Computed values

[vdW-DF3-opt2] F1 I2 N1 Y2 in No. 49: formation energy per atom = -2.28 eV atom⁻¹
[G0W0 with the Wannier-Mott model (from r2SCAN)] orthorhombic SrSnO3 in Pnma: lowest zero-momentum exciton energy EX (G0W0/BSE) = 4.02 eV
[GGA-PBE] Au1 Er1 O1 in No. 166: ρ = 11.50 g/cc, decomposition energy (negative if stable) = 113 meV per atom
[r2SCAN+rVV10] Br1 Cl2 La2 in No. 12: magnetization M = 0.00 μ_B/atom
[r²SCAN] Ir6 Tm1 W1 in No. 225: ρ = 20.77 g/cc, electronic DOS g(EF) = 0.437 per eV per atom
[r²SCAN] Ba2La2Cu2HgSiO10 in Fmm2: highest magnetic moment on any atom = 0.44 μB, magnetisation μ0M = 0.00 T, E(lowest non-FM order) − E(FM) = -51 meV per magnetic atom
[HSE] Li2Mg(CO3)2 in P-1: average volume per atom = 9.4 Å³ per atom
[r²SCAN] N3 O4 P1 Si3 in No. 160: ρ = 3.52 g/cc, decomposition energy (negative if stable) = 249 meV per atom, cohesion energy = 5.70 eV atom⁻¹